{"formula": "β-Si3N4", "sg": "P63/m, #176", "case": "P_Si–Mg_Si complex, charge -1, C1 symmetry, atom: the defect's P, with 4 N as neighbours", "xc": "DFT (r2SCAN)", "remark": "further local modes may be missing", "on-site force constant along the stiffest axis (all other atoms fixed) [eV/Å²]": 61.3, "on-site IFC (intermediate axis, other atoms fixed) [eV/Å²]": 43.0, "smallest eigenvalue of the on-site force-constant matrix with all other atoms held fixed [eV/Å²]": 38.2}
{"formula": "monoclinic HfO2", "sg": "P21/c", "case": "S on O's site next to Si on Hf's site, charge 0, at a 4-fold site of O, C1 symmetry, atom: the defect's Si, with 4 O and 1 S as neighbours", "xc": "DFT (r2SCAN)", "on-site force constant along the stiffest axis (all other atoms fixed) [eV/Å²]": 35.9, "on-site IFC (intermediate axis, other atoms fixed) [eV/Å²]": 29.4, "smallest eigenvalue of the on-site force-constant matrix with all other atoms held fixed [eV/Å²]": 19.7}